Calculated properties

We ran LDA (VWN) on the (001) Co4 Ni1 surface (Immm, #71) (18.3 Å thick) (remark: doubtful: it includes the strain energy of another functional's geometry) and found that its specific surface energy is 3.2 J/m2.
We ran HSE06 on the (11-20) surface of HfZrSbAs (P-3m1) (9.7 Å film) (remark: doubtful: it includes the strain energy of another functional's geometry) and found that its specific surface energy is 1.5 J/m2.
We ran HISS+SOC on the (100) Hg1 Te2 Zn1 surface (Pmn21, #31) (4.4 Å thick) (remark: doubtful: it includes the strain energy of another functional's geometry) and found that its specific surface energy is 0.2 J/m2.
When the (11-20) Mo1 Pd2 surface (R-3m, #166) (11.0 Å thick) is calculated with OFR2 (remark: doubtful: it includes the strain energy of another functional's geometry), the specific surface energy is 2.0 J/m2.